Relaxed structures from a DFT study of these cases:
- As on Ga's site with added H near the interface of Al2O3 on As-terminated In0.5Ga0.5As(001)
- As on Ga's site near the interface of Al2O3 on As-terminated In0.5Ga0.5As(001)

They can include metastable forms and reference structures, such as a clean host or a free molecule. Learned potentials proposed many of the starting structures, and made any amorphous part.

A periodic cell (Al58As57Ga23H4In24O81, charge -2), relaxed in HSE06:
247
Lattice="11.849 0 0 0 11.7451 0 -0.5169 -0.4714 31.2563" pbc="T T T"
As 0.947 0.768 0.23
As 7.949 2.109 0.202
As 4.17 4.741 0.191
As 8.133 7.767 0.265
As 10.679 4.869 0.386
H 5.271 5.776 0.366
As 0.685 6.537 0.469
As 3.482 9.375 0.643
As 9.615 9.719 0.635
In -0.019 2.796 1.562
In 5.811 8.753 1.56
Ga 2.679 11.508 1.604
Ga 8.544 0.041 1.729
In 5.743 2.975 1.668
Ga 2.647 5.759 1.878
Ga 9.029 5.963 1.855
In 11.716 8.641 1.873
As 4.142 1.341 3.007
As 10.109 1.421 3.095
As 7.406 4.443 3.102
As 4.213 7.221 3.173
As 7.276 10.213 3.195
As 1.442 4.165 3.282
As 1.414 10.167 3.294
As 10.169 7.315 3.501
In 5.69 -0.043 4.646
Ga 8.717 2.863 4.581
Ga 2.876 2.771 4.668
In 5.741 5.75 4.693
Ga 2.833 8.677 4.677
In 11.616 11.659 4.669
In 11.749 5.683 4.783
Ga 8.682 8.787 4.763
As 1.444 1.351 6.111
As 7.35 1.398 6.083
As 4.161 10.19 6.137
As 4.203 4.235 6.164
As 10.056 4.262 6.155
As 1.477 7.225 6.169
As 7.309 7.265 6.151
As 10.072 10.216 6.197
Ga 2.799 -0.091 7.616
Ga 8.705 -0.053 7.62
In 11.703 2.817 7.619
Ga 2.818 5.737 7.615
Ga 8.697 5.787 7.608
In 11.697 8.7 7.634
In 5.797 2.806 7.668
In 5.749 8.737 7.655
As 4.187 1.336 9.116
As 10.098 1.365 9.082
As 1.43 4.307 9.082
As 7.359 4.327 9.105
As 4.167 7.209 9.063
As 10.069 7.237 9.081
As 1.429 10.214 9.069
As 7.359 10.218 9.091
Ga 2.806 8.715 10.492
In -0.147 -0.075 10.594
In 5.804 -0.099 10.648
Ga 2.815 2.847 10.565
Ga 8.754 2.853 10.555
In 5.709 5.744 10.6
In 11.635 5.739 10.573
Ga 8.719 8.739 10.576
As 1.359 7.321 11.908
As 1.441 1.416 12.029
As 7.32 7.242 12.001
As 4.224 10.069 11.996
As 10.106 10.209 12.049
As 7.396 1.449 12.062
As 10.121 4.219 12.084
As 4.138 4.283 12.087
Ga 2.934 -0.077 13.363
Ga 8.648 5.71 13.42
Ga 2.589 5.807 13.384
Ga 8.818 0.024 13.531
In -0.177 8.7 13.534
In 5.708 2.747 13.639
In 5.79 8.652 13.621
In -0.022 2.9 13.685
As 1.485 10.279 14.809
As 4.029 7.113 14.91
As 9.95 7.175 14.856
As 7.444 10.284 14.906
As 3.991 1.363 14.995
As 1.547 4.421 15.097
As 7.304 4.369 15.061
As 10.244 1.382 15.18
In 5.596 -0.184 16.291
Ga 2.86 8.843 16.275
Ga 8.76 8.756 16.331
In 11.558 5.782 16.358
Ga 8.748 2.936 16.495
In 5.426 5.578 16.579
In -0.006 11.47 16.662
As 2.093 2.539 17.395
As 6.53 7.906 17.491
As 0.734 7.959 17.467
H 8.48 0.29 17.701
As 7.354 1.308 17.724
As 4.688 9.61 17.849
As 4.508 3.175 17.861
As 10.641 9.436 17.915
As 2.218 0.179 18.107
As 10.031 4.51 18.205
H 1.063 7.637 18.91
Al 2.824 3.848 19.418
O 9.591 11.435 19.745
Al -0.114 3.672 19.8
O 6.877 5.871 19.824
O 1.356 4.744 19.855
Al 8.639 5.686 19.94
Al 6.894 7.815 19.89
O -0.026 1.869 19.999
Al 7.469 1.705 20.146
Al 1.555 0.99 20.244
O 6.909 9.586 20.192
O 4.549 0.42 20.353
O 8.766 7.46 20.397
Al 10.368 0.991 20.499
O 9.13 2.286 20.507
O 3.799 5.133 20.534
Al 8.304 10.626 20.514
Al 4.516 2.089 20.581
Al 5.6 10.834 20.59
O 6.177 2.819 20.682
O 2.668 2.472 20.803
O 7.126 0.141 20.935
Al 5.455 5.702 20.852
Al 2.154 5.84 21.074
O 5.44 7.475 21.09
O 2.621 7.527 21.438
O 1.088 -0.036 21.568
O 11.164 3.81 21.551
O 8.771 4.922 21.566
O 0.375 6.373 21.673
Al 9.816 8.222 21.669
O -0.337 8.867 21.89
O 9.095 9.842 21.894
Al 9.362 3.285 21.983
Al 4.146 8.304 22.005
O 4.711 10.033 21.997
O 10.437 0.676 22.29
Al 6.207 3.302 22.439
O 6.266 5.111 22.395
Al 1.061 7.822 22.431
O 4.464 2.69 22.46
O 2.031 4.77 22.533
Al 0.595 10.361 22.468
Al 2.728 3.163 22.629
Al 0.222 4.908 22.61
O 7.822 2.533 22.658
Al 7.947 5.832 22.878
O 9.212 7.15 22.989
O 1.892 9.372 23.08
Al 9.698 10.851 23.209
Al 11.454 1.784 23.266
O 1.229 2.487 23.286
O 10.142 2.942 23.64
Al 4.777 10.986 23.555
O 4.097 7.724 23.724
O 5.891 0.741 23.765
O 11.332 10.665 23.885
O 8.442 -0.012 24.042
Al 7.475 1.471 24.015
O 3.534 0.522 24.103
O 1.235 7.28 24.135
O 6.144 3.159 24.319
O 8.364 4.811 24.342
O -0.392 5.131 24.303
O 7.058 6.911 24.328
Al 4.638 1.962 24.393
O 6.094 9.983 24.357
O 8.978 9.374 24.544
O 3.227 3.271 24.594
Al 8.765 7.656 24.643
Al 2.569 8.552 24.574
Al 5.35 7.153 24.802
O 3.741 9.973 24.845
O 0.026 1.353 24.947
Al 9.988 4.227 24.85
Al 6.69 4.701 25.041
Al 7.67 10.41 24.951
Al 1.546 2.394 25.153
O 5.069 5.453 25.258
Al 0.822 6.028 25.324
Al -0.134 -0.296 25.407
Al 3.009 -0.286 25.651
O 7.904 1.67 25.802
Al 3.579 4.58 25.782
O 2.482 5.889 25.957
O 9.565 6.96 25.98
Al 5.279 9.841 25.975
O 1.352 10.737 25.954
O 4.932 1.992 26.242
O 0.998 3.686 26.205
O 2.449 1.305 26.267
O 5.297 8.083 26.318
O 2.24 8.435 26.336
O 9.881 3.433 26.426
O 10.345 0.069 26.501
Al 9.513 1.665 26.604
O 7.064 10.243 26.59
Al 6.551 2.388 26.693
O 6.838 4.147 26.703
O 0.306 6.683 26.913
O 4.396 11.114 26.868
Al 10.606 7.539 27.229
O 11.147 9.244 27.267
Al 1.142 9.55 27.349
O 3.488 3.846 27.445
Al 3.502 2.029 27.505
Al 2.154 6.977 27.468
Al 1.125 3.655 27.946
Al 10.623 10.82 27.989
Al 5.204 7.621 28.051
Al 7.667 10.032 28.245
Al 9.698 3.72 28.27
Al 6.766 4.86 28.309
O 3.836 6.53 28.26
O 6.889 2.043 28.365
O 9.368 1.95 28.369
O 6.592 6.592 28.426
O 8.381 8.487 28.399
O 0.458 11.111 28.397
O 1.843 2.122 28.6
O 11.362 4.109 28.644
Al 4.744 11.23 28.624
O 8.47 4.921 28.738
O 1.692 5.28 28.698
O 1.778 8.442 28.668
O 9.033 11.131 28.687
O 10.341 6.768 28.826
O 4.707 9.162 28.781
O 4.447 1.344 28.883
Al 3.619 4.886 28.956
O 6.536 11.195 28.999
Al 8.441 6.874 29.088
Al 7.983 0.83 29.164
O 5.431 4.107 29.176
O 2.978 11.041 29.181
Al 1.552 0.461 29.34
Al -0.08 5.734 29.315
Al 5.677 2.366 29.647
Al 3.065 9.28 29.583
H 9.509 9.448 30.459

A periodic cell (Al58As57Ga23H5In24O81, charge +2, net moment 1 μB), relaxed in r2SCAN:
248
Lattice="11.849 0 0 0 11.7451 0 -0.5169 -0.4714 31.2563" pbc="T T T"
As 0.924 0.735 0.247
As 7.953 2.066 0.234
As 4.132 4.697 0.204
As 8.159 7.722 0.269
As 10.664 4.861 0.399
H 5.223 5.743 0.379
As 0.682 6.528 0.465
As 9.612 9.709 0.626
As 4.007 9.939 0.644
In 11.811 2.789 1.561
Ga 8.547 0.024 1.737
In 5.763 2.978 1.667
In 5.987 8.636 1.691
Ga 2.637 11.673 1.74
Ga 2.599 5.696 1.866
Ga 9.05 5.95 1.885
In 11.694 8.625 1.867
As 4.176 1.391 3.073
As 10.104 1.416 3.096
As 7.421 4.445 3.101
As 4.14 7.239 3.11
As 1.427 4.135 3.306
As 1.44 10.132 3.265
As 7.338 10.219 3.27
As 10.176 7.315 3.524
Ga 8.725 2.862 4.58
In 5.753 5.787 4.638
In 11.637 11.661 4.632
In 5.701 -0.053 4.676
Ga 2.891 2.789 4.693
Ga 2.843 8.687 4.688
In 11.751 5.679 4.789
Ga 8.725 8.793 4.8
As 1.477 1.322 6.098
As 7.372 1.401 6.088
As 4.223 4.272 6.132
As 7.321 7.267 6.138
As 10.056 4.257 6.158
As 1.498 7.218 6.163
As 4.167 10.177 6.153
As 10.118 10.227 6.198
Ga 8.737 -0.049 7.594
In -0.11 2.806 7.568
In 5.81 2.829 7.634
Ga 2.842 5.726 7.582
Ga 8.697 5.784 7.585
In 5.768 8.725 7.648
In 11.722 8.703 7.619
Ga 2.797 11.624 7.619
As 10.15 1.361 9.041
As 4.185 7.168 9.038
As 4.181 1.354 9.078
As 1.456 4.298 9.052
As 7.369 4.333 9.095
As 10.078 7.239 9.051
As 1.452 10.173 9.1
As 7.392 10.217 9.06
Ga 2.817 2.836 10.525
Ga 8.812 2.857 10.455
In 11.656 5.737 10.506
Ga 2.809 8.607 10.465
Ga 8.742 8.742 10.531
In -0.135 -0.082 10.572
In 5.802 -0.094 10.562
In 5.729 5.753 10.597
As 7.47 1.438 11.92
As 4.238 10.003 11.874
As 1.455 1.429 12.035
As 10.118 4.25 12.02
As 1.381 7.218 11.959
As 7.351 7.261 11.983
As 10.121 10.197 12.028
As 4.134 4.261 12.093
Ga 2.864 11.508 13.189
Ga 8.79 0.011 13.446
Ga 8.703 5.757 13.378
In 5.946 2.891 13.453
Ga 2.679 5.76 13.459
In -0.138 8.705 13.496
In -0.143 2.861 13.608
In 5.813 8.696 13.561
As 4.628 0.882 14.456
As 9.964 7.24 14.842
As 1.493 10.297 14.803
As 4.036 7.188 14.882
As 7.457 10.312 14.891
As 7.362 4.463 15.034
As 10.132 1.395 15.114
H 3.551 1.796 15.156
As 1.179 4.556 15.161
Ga 2.881 8.88 16.261
Ga 8.821 8.853 16.291
As 2.511 2.726 16.356
In -0.1 -0.188 16.537
In 5.723 -0.248 16.49
Ga 8.71 2.967 16.459
In 5.511 5.753 16.493
In 11.364 5.971 16.597
As 6.614 7.961 17.506
As 0.775 8.071 17.541
As 4.44 3.522 17.622
As 2.091 0.74 17.741
H 8.457 0.419 17.803
As 7.329 1.43 17.794
As 4.692 9.549 17.896
As 10.665 9.562 17.93
As 9.953 4.513 18.268
H 1.095 7.814 19
Al 2.974 3.934 19.422
O 9.57 -0.246 19.752
O 1.38 4.657 19.754
O 6.841 5.879 19.818
Al -0.19 3.746 19.871
Al 6.895 7.832 19.915
O -0.031 1.955 19.961
Al 8.596 5.697 19.984
Al 1.545 1.066 20.09
Al 7.426 1.755 20.243
O 6.918 9.603 20.197
O 4.472 0.312 20.313
O 8.748 7.471 20.401
Al 10.373 1.047 20.504
O 9.11 2.336 20.521
O 3.798 5.141 20.531
Al 8.302 10.663 20.532
O 2.737 2.47 20.569
Al 5.597 10.797 20.634
O 6.008 2.781 20.704
Al 4.438 1.905 20.823
Al 5.441 5.74 20.876
O 7.086 0.159 20.954
Al 2.107 5.828 21.038
O 5.427 7.505 21.088
O 1.135 -0.14 21.262
O 2.613 7.5 21.417
O 11.12 3.857 21.599
O 8.703 4.949 21.611
O 0.362 6.382 21.601
Al 9.828 8.229 21.661
O -0.322 8.882 21.845
O 9.111 9.854 21.881
Al 9.306 3.319 22.02
Al 4.117 8.3 22.025
O 4.71 10.015 22.028
O 10.487 0.734 22.279
O 6.198 5.119 22.406
Al 1.06 7.838 22.403
Al 0.643 10.389 22.365
O 4.348 2.634 22.522
Al 6.125 3.324 22.463
O 1.963 4.761 22.509
O 7.743 2.531 22.608
Al 0.155 4.988 22.634
Al 2.688 3.228 22.855
Al 7.891 5.894 22.927
O 9.272 7.146 22.989
O 1.916 9.38 23.046
Al 9.722 10.827 23.223
O 1.214 2.41 23.341
Al 11.378 1.838 23.353
Al 4.768 10.949 23.591
O 5.863 0.726 23.735
O 10.054 2.985 23.679
O 4.078 7.695 23.729
O 11.401 10.72 23.815
O 8.449 0.005 23.995
Al 7.448 1.46 23.995
O 3.51 0.486 24.136
O 1.208 7.279 24.109
O 7.073 7.061 24.217
O 6.084 3.129 24.309
O 11.421 5.147 24.324
O 8.277 4.838 24.384
O 6.115 9.991 24.379
Al 4.616 1.905 24.452
O 9.047 9.427 24.534
Al 8.796 7.705 24.621
Al 2.557 8.542 24.586
O 3.204 3.285 24.655
Al 5.382 7.169 24.785
Al 9.924 4.287 24.904
O 3.745 9.938 24.869
O -0.084 1.383 25.039
Al 7.699 10.435 24.963
Al 6.655 4.594 25.116
Al 1.48 2.358 25.247
O 5.105 5.463 25.279
Al 0.796 6.049 25.336
Al -0.156 -0.319 25.404
Al 2.996 -0.33 25.688
O 7.883 1.64 25.791
Al 3.597 4.603 25.833
O 2.46 5.877 25.952
O 9.557 6.935 25.951
Al 5.306 9.826 26
O 1.329 10.71 25.956
O 2.431 1.272 26.299
O 4.924 1.931 26.27
O 0.952 3.668 26.258
O 5.322 8.065 26.323
O 9.837 3.433 26.444
O 2.216 8.408 26.36
O 10.287 -0.012 26.481
Al 9.52 1.634 26.58
O 7.094 10.244 26.602
Al 6.544 2.286 26.761
O 6.799 4.051 26.759
O 0.279 6.666 26.93
O 4.395 11.08 26.895
Al 10.567 7.514 27.239
O 11.131 9.208 27.279
Al 1.116 9.521 27.368
Al 3.485 2.004 27.544
O 3.503 3.822 27.462
Al 2.13 6.934 27.495
Al 1.082 3.626 27.994
Al 5.202 7.575 28.047
Al 10.598 10.783 27.992
Al 9.676 3.672 28.288
O 3.826 6.489 28.26
Al 7.667 9.989 28.265
O 9.368 1.895 28.357
O 6.883 1.976 28.426
Al 6.744 4.798 28.355
O 6.58 6.536 28.434
O 8.373 8.431 28.369
O 0.434 11.093 28.401
O 1.834 2.102 28.628
O 11.331 4.073 28.69
O 1.672 5.261 28.705
O 1.75 8.396 28.715
O 9.03 11.078 28.734
Al 4.737 11.195 28.655
O 8.45 4.869 28.768
O 10.31 6.728 28.83
O 4.684 9.103 28.794
O 4.43 1.302 28.916
Al 3.611 4.851 28.982
O 6.523 11.136 29.029
Al 8.419 6.821 29.075
Al 7.998 0.778 29.202
O 5.412 4.054 29.226
O 2.944 10.995 29.175
Al -0.108 5.711 29.325
Al 1.529 0.432 29.351
Al 3.05 9.238 29.565
Al 5.661 2.313 29.701
H 9.509 9.416 30.447

A periodic cell (Al58As57Ga23H5In24O81, charge +2, net moment 1 μB), relaxed in r2SCAN:
248
Lattice="11.849 0 0 0 11.7451 0 -0.5169 -0.4714 31.2563" pbc="T T T"
As 0.913 0.752 0.234
As 7.94 2.077 0.235
As 4.129 4.716 0.203
As 8.147 7.736 0.261
As 10.653 4.882 0.395
H 5.221 5.762 0.377
As 0.671 6.549 0.453
As 9.594 9.726 0.625
As 3.988 9.954 0.65
In 11.799 2.807 1.55
Ga 8.534 0.042 1.736
In 5.743 2.998 1.668
In 5.976 8.656 1.684
Ga 2.613 11.694 1.74
Ga 2.586 5.723 1.854
Ga 9.034 5.973 1.882
In 11.677 8.643 1.862
As 4.143 1.425 3.08
As 10.085 1.442 3.092
As 7.398 4.47 3.099
As 4.116 7.27 3.103
As 1.405 4.169 3.293
As 1.409 10.16 3.266
As 7.316 10.245 3.267
As 10.155 7.342 3.524
In 11.606 -0.058 4.637
Ga 8.698 2.888 4.575
In 5.723 5.815 4.633
In 5.672 -0.027 4.666
Ga 2.853 2.836 4.7
Ga 2.814 8.718 4.684
In 11.727 5.701 4.785
Ga 8.701 8.823 4.8
As 1.423 1.379 6.099
As 7.337 1.43 6.08
As 4.182 4.325 6.144
As 7.285 7.302 6.134
As 4.131 10.216 6.144
As 10.021 4.288 6.153
As 1.463 7.253 6.159
As 10.079 10.264 6.208
Ga 2.763 -0.057 7.59
Ga 8.687 -0.016 7.604
In 11.664 2.831 7.596
In 5.767 2.858 7.618
Ga 2.801 5.787 7.604
Ga 8.66 5.814 7.577
In 11.684 8.729 7.617
In 5.728 8.763 7.641
As 1.409 4.328 9.048
As 10.028 7.273 9.047
As 4.152 1.383 9.074
As 10.049 1.406 9.087
As 7.319 4.362 9.078
As 4.134 7.255 9.066
As 1.405 10.257 9.053
As 7.335 10.255 9.072
Ga 2.778 2.869 10.506
Ga 8.68 2.888 10.517
In 11.598 5.757 10.497
Ga 2.775 8.774 10.454
Ga 8.686 8.772 10.532
In 5.762 -0.052 10.589
In 11.654 -0.056 10.557
In 5.692 5.787 10.565
As 1.31 7.37 11.833
As 1.413 1.442 12.001
As 4.093 4.308 12.049
As 10.051 4.265 12.018
As 7.3 7.278 11.977
As 4.188 10.124 11.973
As 10.051 10.244 12.024
As 7.329 1.484 12.055
Ga 2.668 5.954 13.237
Ga 2.771 -0.141 13.309
Ga 8.627 5.752 13.381
Ga 8.767 0.055 13.491
In 11.608 8.709 13.472
In -0.191 2.833 13.554
In 5.722 2.899 13.606
In 5.766 8.699 13.564
As 1.097 4.791 14.744
As 9.892 7.225 14.84
As 1.405 10.25 14.795
As 4.199 1.126 14.883
As 4.009 7.162 14.861
As 7.433 10.3 14.874
As 7.326 4.425 15.057
As 10.179 1.388 15.172
H 2.108 4.064 15.598
Ga 2.849 8.867 16.235
Ga 8.726 8.792 16.322
Ga 8.707 2.939 16.481
In 5.441 5.659 16.492
In 11.373 5.941 16.526
In 5.724 11.459 16.456
As 2.669 2.114 16.552
In -0.081 11.475 16.631
As 6.541 7.897 17.497
As 0.745 8.024 17.522
As 4.496 3.328 17.721
H 8.5 0.359 17.765
As 7.358 1.357 17.798
As 2.241 0.147 17.949
As 4.629 9.543 17.872
As 10.6 9.472 17.945
As 9.995 4.48 18.245
H 1.059 7.716 18.973
Al 3.011 3.899 19.451
O 9.62 -0.271 19.743
O 1.415 4.623 19.74
O 6.877 5.851 19.813
O 0.033 1.909 19.916
Al -0.152 3.703 19.859
Al 6.919 7.81 19.895
Al 8.631 5.674 19.973
Al 1.598 0.993 20.124
Al 7.479 1.72 20.242
O 6.949 9.588 20.166
O 4.545 0.303 20.325
O 8.773 7.448 20.391
Al 10.426 1.018 20.497
O 9.161 2.309 20.512
O 3.837 5.123 20.52
Al 8.35 10.632 20.513
O 2.756 2.432 20.601
O 6.08 2.763 20.705
Al 5.656 10.786 20.661
Al 4.497 1.909 20.787
Al 5.482 5.718 20.875
O 7.151 0.129 20.976
Al 2.137 5.809 21.028
O 5.462 7.484 21.084
O 1.145 -0.147 21.339
O 2.645 7.478 21.416
O 11.165 3.814 21.584
O 8.749 4.922 21.6
O 0.396 6.348 21.596
Al 9.855 8.203 21.655
O -0.296 8.848 21.858
O 9.14 9.828 21.875
Al 9.347 3.289 22.013
Al 4.151 8.278 22.022
O 4.746 9.994 22.029
O 10.51 0.71 22.275
O 6.24 5.098 22.402
Al 1.09 7.804 22.409
Al 0.657 10.352 22.4
O 4.399 2.622 22.504
Al 6.173 3.301 22.46
O 2.006 4.731 22.489
O 7.789 2.507 22.612
Al 0.198 4.947 22.625
Al 2.723 3.186 22.815
Al 7.929 5.866 22.918
O 9.294 7.125 22.983
O 1.937 9.346 23.059
Al 9.736 10.803 23.223
Al 11.413 1.806 23.346
O 1.24 2.401 23.331
Al 4.792 10.933 23.592
O 5.892 0.707 23.739
O 10.096 2.961 23.672
O 4.11 7.678 23.729
O 11.409 10.692 23.833
O 8.475 -0.015 24.004
Al 7.478 1.442 23.999
O 3.536 0.473 24.129
O 1.243 7.239 24.111
O 7.099 7.028 24.222
O 6.121 3.111 24.307
O -0.397 5.121 24.311
Al 4.645 1.893 24.442
O 8.314 4.814 24.376
O 6.135 9.969 24.38
O 9.058 9.404 24.531
O 3.234 3.267 24.635
Al 8.815 7.682 24.616
Al 2.586 8.514 24.588
Al 5.409 7.152 24.788
Al 9.959 4.259 24.894
O 3.765 9.924 24.868
O -0.043 1.363 25.031
Al 7.717 10.416 24.966
Al 6.688 4.586 25.107
Al 1.512 2.353 25.23
O 5.132 5.445 25.272
Al 0.83 6.004 25.338
Al -0.134 -0.331 25.411
Al 3.016 -0.34 25.683
O 7.906 1.625 25.796
Al 3.625 4.584 25.82
O 9.579 6.919 25.947
O 2.497 5.865 25.954
Al 5.322 9.813 26.001
O 1.352 10.701 25.961
O 0.981 3.672 26.239
O 2.454 1.266 26.289
O 4.945 1.923 26.264
O 5.341 8.053 26.325
O 9.866 3.416 26.441
O 2.237 8.396 26.36
O 10.311 -0.015 26.489
Al 9.535 1.622 26.591
O 7.108 10.239 26.604
Al 6.565 2.28 26.755
O 6.825 4.044 26.753
O 0.306 6.643 26.926
O 4.411 11.07 26.894
Al 10.597 7.499 27.225
O 11.15 9.197 27.273
Al 1.136 9.511 27.366
Al 3.505 1.995 27.535
O 3.523 3.812 27.455
Al 2.156 6.925 27.491
Al 1.102 3.622 27.982
Al 10.614 10.769 27.994
Al 5.221 7.569 28.051
Al 9.695 3.669 28.285
O 3.845 6.484 28.265
Al 7.678 9.988 28.268
O 9.381 1.893 28.365
O 6.897 1.972 28.421
Al 6.761 4.79 28.35
O 6.598 6.527 28.43
O 8.378 8.431 28.375
O 0.449 11.078 28.404
O 1.846 2.095 28.615
O 11.351 4.07 28.682
O 1.693 5.252 28.7
O 1.767 8.387 28.714
O 9.044 11.076 28.732
Al 4.75 11.19 28.655
O 8.468 4.865 28.762
O 10.325 6.725 28.818
O 4.698 9.097 28.799
O 4.444 1.297 28.912
Al 3.628 4.843 28.977
O 6.536 11.135 29.032
Al 8.434 6.817 29.066
Al 8.01 0.776 29.205
O 5.427 4.05 29.224
O 2.958 10.992 29.175
Al 1.54 0.429 29.345
Al -0.089 5.712 29.31
Al 3.062 9.235 29.567
Al 5.674 2.308 29.694
H 9.492 9.436 30.448

A periodic cell (Al58As57Ga23H5In24O81, charge +3), relaxed in r2SCAN:
248
Lattice="11.849 0 0 0 11.7451 0 -0.5169 -0.4714 31.2563" pbc="T T T"
As 7.955 2.072 0.218
As 4.123 4.713 0.181
As 0.605 6.531 0.221
As 8.299 7.797 0.203
As 0.931 0.705 0.291
As 10.634 4.826 0.305
H 5.208 5.762 0.368
As 9.73 9.795 0.604
As 3.752 9.505 0.934
In 6.218 8.894 1.413
In -0.011 2.829 1.541
In 5.711 2.982 1.602
Ga 8.596 0.09 1.73
Ga 2.465 5.776 1.667
Ga 9.102 5.95 1.836
In 11.764 8.582 1.787
Ga 2.577 11.62 1.848
As 3.883 7.612 2.655
As 4.165 1.397 3.04
As 7.397 4.486 2.991
As 10.093 1.527 3.082
As 1.437 4.238 3.239
As 1.275 10.199 3.333
As 7.377 10.299 3.25
As 10.191 7.348 3.464
Ga 2.885 2.86 4.611
Ga 8.693 2.942 4.571
In 5.906 5.841 4.638
Ga 2.747 8.776 4.642
In 5.695 -0.006 4.66
In 11.558 0.059 4.681
Ga 8.777 8.858 4.746
In 11.744 5.722 4.765
As 4.204 4.405 6.021
As 1.484 1.424 6.067
As 7.351 1.465 6.061
As 10.041 4.32 6.138
As 1.484 7.271 6.132
As 7.35 7.394 6.125
As 4.141 10.219 6.101
As 10.096 10.296 6.202
Ga 2.794 -0.051 7.58
Ga 8.706 0.014 7.597
In -0.121 2.875 7.563
In 5.793 2.936 7.575
Ga 2.832 5.806 7.563
Ga 8.702 5.845 7.583
In -0.124 8.772 7.602
In 5.737 8.807 7.637
As 4.175 1.441 9.023
As 10.141 1.417 9.023
As 1.455 4.369 9.029
As 4.183 7.227 9.022
As 10.077 7.311 9.032
As 7.356 4.399 9.07
As 1.454 10.247 9.071
As 7.367 10.281 9.053
Ga 8.8 2.912 10.441
Ga 2.802 8.674 10.448
In 5.782 -0.011 10.543
Ga 2.809 2.896 10.505
In 11.65 5.802 10.498
Ga 8.73 8.801 10.524
In -0.143 -0.028 10.563
In 5.721 5.809 10.592
As 7.461 1.494 11.91
As 1.379 7.282 11.942
As 4.232 10.07 11.852
As 1.451 1.484 12.015
As 10.111 4.303 11.998
As 7.347 7.311 11.972
As 10.116 10.246 12.016
As 4.128 4.31 12.077
Ga 2.854 -0.184 13.182
Ga 8.781 0.055 13.439
Ga 2.669 5.812 13.446
Ga 8.697 5.802 13.374
In 5.936 2.939 13.453
In 5.802 8.748 13.546
In -0.146 8.75 13.497
In -0.15 2.912 13.595
As 4.62 0.928 14.455
As 9.964 7.271 14.842
As 1.492 10.342 14.796
As 4.034 7.23 14.867
As 7.45 10.347 14.881
As 7.36 4.501 15.033
As 10.131 1.435 15.098
As 1.179 4.597 15.144
H 3.535 1.837 15.161
Ga 2.875 8.913 16.256
Ga 8.809 8.881 16.289
As 2.498 2.748 16.364
In -0.11 -0.155 16.531
In 5.715 -0.219 16.485
Ga 8.71 2.996 16.458
In 5.497 5.784 16.487
In 11.359 5.99 16.603
As 6.609 7.978 17.513
As 0.771 8.099 17.53
As 4.426 3.549 17.624
H 8.46 0.435 17.782
As 2.079 0.766 17.751
As 7.333 1.448 17.786
As 4.692 9.574 17.894
As 10.66 9.591 17.921
As 9.962 4.512 18.278
H 1.1 7.856 18.988
Al 2.966 3.926 19.443
O 9.546 -0.258 19.757
O 1.371 4.643 19.79
O 6.828 5.865 19.833
Al -0.197 3.73 19.904
Al 6.881 7.81 19.927
O -0.036 1.937 19.986
Al 8.585 5.678 19.993
Al 1.545 1.051 20.112
Al 7.423 1.737 20.237
O 6.9 9.577 20.218
O 4.444 0.288 20.325
O 8.742 7.452 20.397
Al 10.363 1.025 20.51
O 9.107 2.318 20.535
Al 8.283 10.642 20.537
O 2.735 2.46 20.599
O 3.79 5.119 20.562
Al 5.573 10.771 20.635
O 6.005 2.759 20.713
Al 4.438 1.88 20.834
O 7.065 0.142 20.944
Al 5.432 5.717 20.898
Al 2.095 5.8 21.08
O 5.411 7.481 21.112
O 1.14 -0.166 21.275
O 2.591 7.47 21.459
O 11.121 3.831 21.637
O 8.692 4.92 21.617
O 0.349 6.34 21.67
Al 9.82 8.205 21.658
O -0.326 8.851 21.849
O 9.105 9.832 21.88
Al 9.305 3.296 22.038
O 4.692 9.987 22.039
Al 4.098 8.271 22.052
O 10.485 0.699 22.285
O 6.191 5.089 22.428
Al 0.646 10.355 22.367
O 4.355 2.591 22.54
Al 6.124 3.291 22.475
Al 1.034 7.805 22.451
O 7.743 2.507 22.625
O 1.977 4.74 22.554
Al 0.167 4.94 22.7
Al 2.692 3.192 22.852
Al 7.883 5.858 22.939
O 9.25 7.118 22.98
O 1.911 9.348 23.072
Al 9.73 10.812 23.208
O 1.215 2.388 23.338
Al 11.385 1.807 23.352
Al 4.761 10.912 23.599
O 5.868 0.682 23.742
O 10.057 2.949 23.701
O 4.058 7.664 23.764
O 11.398 10.67 23.817
O 8.448 -0.033 23.989
Al 7.454 1.424 23.998
O 3.508 0.436 24.161
O 1.137 7.297 24.19
O 6.077 3.09 24.328
O 7.066 7.02 24.254
O 8.269 4.806 24.403
O 11.424 5.109 24.396
O 6.099 9.943 24.39
Al 4.617 1.857 24.457
O 9.043 9.395 24.544
Al 8.803 7.673 24.612
Al 2.537 8.52 24.616
O 3.204 3.224 24.668
Al 5.37 7.141 24.812
Al 9.913 4.246 24.929
O 3.745 9.897 24.902
Al 7.69 10.398 24.942
O -0.051 1.316 25.016
Al 6.631 4.569 25.119
Al 1.499 2.292 25.254
O 5.072 5.435 25.295
Al -0.138 -0.376 25.401
Al 0.709 6.091 25.437
Al 2.994 -0.387 25.718
O 7.911 1.603 25.789
Al 3.555 4.561 25.834
O 9.643 6.926 25.908
O 2.39 5.819 25.984
Al 5.303 9.794 26.019
O 1.333 10.633 25.974
O 2.439 1.203 26.33
O 4.948 1.815 26.271
O 0.97 3.547 26.315
O 5.327 8.04 26.365
O 2.216 8.337 26.399
O 10.35 -0.015 26.526
O 9.831 3.401 26.472
Al 9.537 1.609 26.599
O 7.1 10.232 26.594
Al 6.559 2.235 26.742
O 6.779 4.007 26.76
O 4.345 10.959 26.993
O 0.24 6.608 27.15
Al 10.333 7.648 27.332
O 11.161 9.219 27.339
O 3.565 3.743 27.443
Al 1.148 9.459 27.416
Al 3.528 1.926 27.544
Al 2.195 6.88 27.53
Al 1.108 3.515 28.04
Al 10.694 10.816 28.041
Al 5.212 7.531 28.079
O 8.533 8.357 28.165
Al 7.752 9.934 28.213
Al 9.693 3.636 28.326
Al 6.744 4.758 28.349
O 3.871 6.414 28.253
O 9.397 1.85 28.387
O 6.904 1.882 28.399
O 6.612 6.514 28.451
O 0.551 11.042 28.459
O 1.903 2.023 28.694
O 11.356 4.063 28.659
O 1.753 5.161 28.679
O 9.084 11.027 28.74
Al 4.769 11.087 28.74
O 8.439 4.819 28.766
O 10.235 6.688 28.834
O 1.809 8.336 28.765
O 4.462 1.212 28.928
O 4.709 8.999 28.937
Al 3.63 4.768 28.961
Al -0.05 5.792 28.951
Al 8.416 6.768 29.054
O 6.58 11.012 29.054
Al 8.031 0.72 29.204
O 5.439 3.987 29.232
Al 1.63 0.364 29.454
O 3.047 10.889 29.462
Al 5.695 2.244 29.672
Al 3.082 9.104 29.718
H 9.622 9.512 30.427
